First-principles data

According to WC, Cs$_2$Cu$_2$ZrTe$_4$ (space group C222) (-2.25% biaxial strain in the (001) plane) has an atomic volume of 31 Å³/atom.